Crystal	Symmetry	Theory	Remark	Theoretical band-gap energy [eV]
nickel platinum oxide NiPtO3	No. 148	r2SCAN+rVV10	not the ground state	1.55